Relaxed structures from a DFT study of the reaction Ti(N(CH3)2)4* → Ti(N(CH3)2)3* + N(CH3)2* on Si-terminated C54-TiSi2(111) precovered with 13.2 H per nm²

They can include metastable forms and reference structures, such as a clean host or a free molecule. Learned potentials proposed many of the starting structures, and made any amorphous part.

A slab (H24Si64Ti32), relaxed in rev-vdW-DF2 with the first 40 atoms held:
120
Lattice="13.9682 0 0 -5.9337 13.0041 0 0 0 27.5" pbc="T T F"
Si 10.981 0.555 6
Si 1.509 2.181 6
Si 6.006 3.806 6
Si 10.502 5.432 6
Si 1.03 7.057 6
Si 5.526 8.683 6
Si -3.946 10.308 6
Si 0.551 11.934 6
Si 8.08 1.548 6.934
Si -1.392 3.174 6.934
Si 3.104 4.799 6.934
Si 7.601 6.425 6.934
Si -1.871 8.05 6.934
Si 2.625 9.676 6.934
Si 7.122 11.301 6.934
Si -2.35 12.927 6.934
Ti 13.449 0.798 7.256
Ti 3.977 2.423 7.256
Ti 8.473 4.049 7.256
Ti -0.999 5.674 7.256
Ti 3.498 7.3 7.256
Ti 7.994 8.925 7.256
Ti -1.478 10.551 7.256
Ti 3.019 12.176 7.256
Ti 6.051 0.165 8.19
Ti 10.548 1.791 8.19
Ti 1.076 3.416 8.19
Ti 5.572 5.042 8.19
Ti 10.068 6.667 8.19
Ti 0.597 8.293 8.19
Ti 5.093 9.918 8.19
Ti -4.379 11.544 8.19
Si 1.948 1.04 8.512
Si 6.445 2.666 8.512
Si 10.941 4.291 8.512
Si 1.469 5.917 8.512
Si 5.965 7.542 8.512
Si -3.506 9.168 8.512
Si 0.99 10.793 8.512
Si 5.486 12.419 8.512
Si 8.473 0.458 9.44
Si -0.949 2.082 9.396
Si 3.537 3.688 9.425
Si 8.045 5.313 9.416
Si -1.467 6.953 9.426
Si 3.079 8.546 9.416
Si 7.53 10.216 9.444
Si -1.927 11.816 9.417
Si 4.327 1.291 9.673
Si 8.833 2.933 9.738
Si -0.638 4.565 9.738
Si 3.839 6.158 9.717
Si 8.339 7.814 9.717
Si -1.15 9.437 9.747
Si 3.342 11.05 9.698
Si 7.869 12.674 9.738
Si 11.003 0.652 10.523
Si 1.449 2.306 10.542
Si 5.938 3.891 10.52
Si -4.012 10.4 10.574
Si 10.481 5.508 10.686
Si 1.013 7.122 10.702
Si 5.473 8.748 10.67
Si 0.452 12.013 10.717
Ti 1.336 9.62 10.901
Ti 11.36 3.126 11.019
Ti 1.839 4.754 11.042
Ti 6.286 6.346 10.974
Ti -3.175 8.023 11.021
Ti -3.653 12.909 10.954
Ti 6.786 1.503 11.11
Ti 5.816 11.266 11.104
Ti 3.924 2.483 11.874
Ti 3.398 7.339 11.945
Ti 2.887 12.254 11.927
Ti 13.438 0.788 12.018
Ti -1.077 5.77 11.977
Si 8.646 6.607 12.026
Ti 7.829 8.96 11.96
Si 3.709 9.861 11.991
Si 4.624 0.135 12.121
Si 9.352 1.774 12.133
Ti 8.499 4.088 12.051
Si -0.683 8.306 12.061
Ti -1.505 10.634 12.06
Si -0.175 3.334 12.165
Si 4.273 4.999 12.19
Si 8.525 11.47 12.342
H 7.723 0.645 12.545
H -2.183 7.213 12.471
H 6.954 10.536 12.49
Si 1.703 1.678 12.832
Si 6.114 3.478 12.833
Si 11.045 0.175 12.866
Si 5.874 7.371 13.234
H 8.594 7.694 13.233
Si -3.784 9.909 13.171
Si 1.195 10.489 13.247
H 8.793 2.7 13.338
Si 11.056 4.153 13.278
Si 1.46 5.856 13.285
H -1.216 9.155 13.332
H -1.628 12.103 13.317
H 7.878 12.5 13.408
H 2.816 2.562 13.532
H 9.584 4.829 13.481
H -0.035 6.407 13.525
H 2.147 7.272 13.505
H 4.409 7.965 13.506
H 6.602 8.768 13.488
H 12.253 0.955 13.588
H 7.274 4.291 13.584
H -2.155 5.511 13.591
H -0.222 11.011 13.622
H 1.963 11.848 13.584
H 1.499 9.725 14.501
H 11.21 3.49 14.615
H 1.698 5.207 14.616
H 6.172 6.718 14.55
H -3.928 9.283 14.551
